Crystal	Case	Method	Remark	Result
In-Ga-O in the amorphous phase (In:Ga at. ratio 1:5)	O atom (neighbours Ga at 1.80 Å (which has 4 O), Ga at 1.83 Å (4 O), Ga at 2.00 Å (5 O)), pristine structure from quench run 7, 1 eV line broadening, absolute energy scale set by the measured peak of ZnO	r²SCAN with a full core hole	not checked against measurements; a learned potential made the glass	O K-edge absorption cross section at the 1st of 3 peaks 1.03 Mb; O K-edge XAS peak cross-section (peak 2 of 3) 0.85 Mb; σ_abs at the 3rd of 3 O K-edge peaks 0.41 Mb
diffusion of Zr in the plane of the coincidence interface of Cu(111) with Si-terminated 3C-SiC(111)	near-coincidence 13:9 cell, rotated through 13.9°, SiC layer under -1.4% and -1.4% in-plane strain	DFT-r2SCAN	this method missed its lab check; an idealized interface; may depend on the cell's width	segregation energy, E_seg, with respect to the most stable bulk site in Cu (negative for attraction) -1.07 eV
V_O + N near the interface of a-Al₂O₃ on a-InGa₃Zn₂O₈	a-Al₂O₃ side of interface 1, d = 0.7 Å	DFT-HSE06	one site in one model; includes a wider rearrangement of the stack; an unsure charge correction; this method missed its lab check	trap energy ET − EV for the +4/+1 transition, with respect to the a-InGa₃Zn₂O₈ valence band 1.46 eV
polar orthorhombic (Pca21) Hf0.5Zr0.5O2 with Sr on 3.12% of the cation sites and compensating vacancies on 1.56% of the O sites	(111) film at +2% biaxial strain, one quasi-random Zr16Hf15SrO63 cell, uniform polarization reversal through the tetragonal structure	r²SCAN+rVV10	this method missed its lab check; the tetragonal structure is no minimum here, so the path may pass by others; real films switch at far lower fields	intrinsic coercive field from the maximum slope of the switching path, forward 8.9 MV/cm; ideal coercive field from the steepest point of the switching energy profile, backward 4.1 MV/cm